Computed values

D022 Pd3V (100) (space group I4/mmm), 5.7 Å film by GGA-PBEsol => density of states within about 0.2 eV of the Fermi level 1.103 states/eV per atom, spin polarisation near the Fermi level 58.07 %, largest spin moment on one atom 1.550 μB
SbGaSe2Te (space group Cm) by DFT-LDA => density of states within about 0.2 eV of the Fermi level 0.174 states/eV per atom
NiMnTe2 (11-20) (space group R-3m), 3.8 Å film by DFT-LDA (remark: doubtful) => density of states within about 0.2 eV of the Fermi level 0.789 states/eV per atom, spin polarisation near the Fermi level 74.83 %, largest spin moment on one atom 4.261 μB
SnCuO2 (space group P4mm) by rev-vdW-DF2 (remark: doubtful) => density of states within about 0.2 eV of the Fermi level 0.407 states/eV per atom, mean Fermi velocity 3.450 10⁵ m/s
FeMnP2 (010) (space group Pmn2_1), 15.5 Å film by GGA-PBE => density of states within about 0.2 eV of the Fermi level 0.708 states/eV per atom, spin polarisation near the Fermi level -32.35 %, largest spin moment on one atom 2.145 μB
GaAu (001) (space group Pnma), 12.6 Å film by r2SCAN meta-GGA (remark: doubtful) => density of states within about 0.2 eV of the Fermi level 0.308 states/eV per atom
ScHf3, (0001) film, about 10 Å thick, with Zr for the outermost Hf by GGA-PBE => density of states within about 0.2 eV of the Fermi level 1.272 states/eV per atom
TiVSi4 (space group F222) by GGA-PBEsol => density of states within about 0.2 eV of the Fermi level 0.330 states/eV per atom
CoFeBeSi (space group F-43m) by DFT-LDA => density of states within about 0.2 eV of the Fermi level 0.575 states/eV per atom, mean Fermi velocity 3.651 10⁵ m/s
MoW2 (10-10) (space group P-3m1), 15.4 Å film by GGA-PBEsol => density of states within about 0.2 eV of the Fermi level 0.594 states/eV per atom
In3Ag2 (0001) (space group P-3m1), 17.5 Å film by DFT-LDA (remark: doubtful) => density of states within about 0.2 eV of the Fermi level 0.326 states/eV per atom
RuMo (space group P-6m2) by revPBE => density of states within about 0.2 eV of the Fermi level 0.890 states/eV per atom, mean Fermi velocity 5.174 10⁵ m/s
Pd2SrP2 (100) (space group I4/mmm), 6.3 Å film by DFT-LDA (remark: doubtful) => density of states within about 0.2 eV of the Fermi level 0.480 states/eV per atom
Co2PdNi (space group Pmmm), (110) surface, 8.3 Å film by GGA-PBEsol => density of states within about 0.2 eV of the Fermi level 1.223 states/eV per atom, spin polarisation near the Fermi level -75.65 %, largest spin moment on one atom 1.863 μB
AuMg3 (space group P6_3/mmc) by GGA-PBE => density of states within about 0.2 eV of the Fermi level 0.299 states/eV per atom
CoPtO2 delafossite (11-20), 7.1 Å film by GGA-PBE => density of states within about 0.2 eV of the Fermi level 0.582 states/eV per atom
Ni2LaGe2 (space group I4/mmm) by GGA-PBE => density of states within about 0.2 eV of the Fermi level 0.781 states/eV per atom
NiCoGe2 (space group Pmn2_1) by GGA-PBE => density of states within about 0.2 eV of the Fermi level 0.396 states/eV per atom
MnS2 (001) (space group Pa-3), 8.2 Å film by GGA-PBEsol (remark: doubtful) => density of states within about 0.2 eV of the Fermi level 0.461 states/eV per atom, spin polarisation near the Fermi level -3.06 %, largest spin moment on one atom 2.686 μB
MnP-type PdSi (100), 16.6 Å film by GGA-PBE => density of states within about 0.2 eV of the Fermi level 0.353 states/eV per atom
NbC (10-10) (space group P6_3/mmc), 5.4 Å film by GGA-PBE => density of states within about 0.2 eV of the Fermi level 0.458 states/eV per atom
Ti4ZrN5 (space group C2/m) by r2SCAN meta-GGA => density of states within about 0.2 eV of the Fermi level 0.398 states/eV per atom
NiCuSi (space group F-43m) by revPBE => density of states within about 0.2 eV of the Fermi level 0.519 states/eV per atom, mean Fermi velocity 7.717 10⁵ m/s, shear modulus (Hill average) 10.50 GPa, Young's modulus (Hill average) 30.67 GPa, elastic constant C11 153.8 GPa, elastic constant C12 116.5 GPa
NiSi (space group Pmmn), (110) surface, 11.0 Å film by GGA-PBE => density of states within about 0.2 eV of the Fermi level 0.224 states/eV per atom
Ga (space group Cmce), (001) surface, 6.7 Å film by rSCAN (remark: doubtful) => density of states within about 0.2 eV of the Fermi level 0.340 states/eV per atom
ZrN (10-10) (space group P6_3/mmc), 8.2 Å film by optB86b-vdW => density of states within about 0.2 eV of the Fermi level 0.383 states/eV per atom
TiTaRu2 (space group P4/mmm), (110) surface, 6.5 Å film by r2SCAN meta-GGA (remark: doubtful) => density of states within about 0.2 eV of the Fermi level 0.713 states/eV per atom
YCuAs2 (space group P4/nmm), (100) surface, 3.9 Å film by GGA-PBEsol (remark: doubtful) => density of states within about 0.2 eV of the Fermi level 0.211 states/eV per atom
Ru2FeSi (space group Fm-3m), (110) surface, 8.3 Å film by GGA-PBEsol => density of states within about 0.2 eV of the Fermi level 0.878 states/eV per atom, spin polarisation near the Fermi level 10.85 %, largest spin moment on one atom 2.955 μB
ZrHfSe2Te2 (space group P2/m), isolated sheet, 1 layer by rVV10 => density of states within about 0.2 eV of the Fermi level 0.147 states/eV per atom
InAgLi2 (110) (space group F-43m), 4.6 Å film by GGA-PBEsol => density of states within about 0.2 eV of the Fermi level 0.471 states/eV per atom
Ga3Nb (100) (space group I4/mmm), 9.4 Å film by GGA-PBE => density of states within about 0.2 eV of the Fermi level 0.472 states/eV per atom